tetragonal WPtNi in No. 107 by vdW-DF3-opt1 → density of states within about 0.2 eV of the Fermi energy 0.880 states/eV per atom, average Fermi velocity 3.716 10⁵ m/s
orthorhombic ScZnGaGe in No. 47 by r²SCAN → density of states within about 0.2 eV of the Fermi energy 0.379 states/eV per atom, average Fermi velocity 6.914 10⁵ m/s, directionally averaged bare plasma frequency 6.813 eV, directionally averaged resistivity–mean free path product 9.793 10⁻¹⁶ Ω m²